Q: What does hybrid DFT (HSE06) give for tetragonal Rb2HgGeSe4 in I-42m, tetragonal (ε_biax = -0.5% in the (100) plane)?
A: The theoretical direct gap E_g,dir is 2.699 eV.

Q: What does GW (G0W0@r²SCAN) give for Na2PtSe2 in Cmc21 (+2.4% uniaxial strain along [010])?
A: The theoretical direct gap E_g,dir is 2.631 eV.